DFT results

thermal ALD of Mo on Mo(321) from Mo(N(CH3)2)4, then H2O, doses: 10 Pa for 2 s then 100 Pa for 10 s, with 5 s purges by a mean-field microkinetic model on optB88-vdW//rev-vdW-DF2 (worse than guessing on published processes) (remark: this model missed its lab check; every site acts as a step edge in the model; the model has no sink for the precursor's carbon, so any that stays limits growth; saturation is unsure, as dense layers rebuild the surface) -> onset temperature of the ALD window in a scan from 50 to 400 °C 350 °C
Rh thermal ALD on Rh(111) with Rh(acac)(cod) as the precursor and O₂ followed by CH₃OH as co-reactants, doses: 10 Pa for 2 s then 100 Pa for 10 s then 100 Pa for 10 s, with 5 s purges, acac: acetylacetonate, cod: 1,5-cyclooctadiene by a mean-field microkinetic model on r2SCAN+rVV10//rev-vdW-DF2 (worse than guessing on published processes) (remark: this model missed its lab check; the model has no sink for the precursor's carbon, so any that stays limits growth; the slab's lower magnetic state isn't used) -> onset temperature of the ALD window in a scan from 50 to 400 °C 225 °C
thermal ALD of Ir on Ir(111) from Ir(EtCp)(cod), then NH3, then H2, doses: 10 Pa for 2 s then 100 Pa for 10 s then 100 Pa for 10 s, with 5 s purges, cod: 1,5-cyclooctadiene by a mean-field microkinetic model on r2SCAN+rVV10//rev-vdW-DF2 (worse than guessing on published processes) (remark: this model missed its lab check; the model has no sink for the precursor's carbon, so any that stays limits growth) -> onset temperature of the ALD window in a scan from 50 to 400 °C 325 °C
thermal ALD of Ru on Ru(10-15) from Ru(CH2CHCHCH2)(PhEt), then O2, then H2, doses: 10 Pa for 2 s then 100 Pa for 10 s then 100 Pa for 10 s, with 5 s purges, PhEt: ethylbenzene by a mean-field microkinetic model on r2SCAN+rVV10//rev-vdW-DF2 (worse than guessing on published processes) (remark: this model missed its lab check; every site acts as a step edge in the model; the precursor already loosens a ligand as it lands; the model has no sink for the precursor's carbon, so any that stays limits growth) -> onset temperature of the ALD window in a scan from 50 to 400 °C 200 °C